DFT results

## Ni3CuAl2 in Cmmm
r2SCAN results
L*: 79
a* coordinate in CIELAB color space: 1
b* (CIELAB color): 12
chroma C*: 12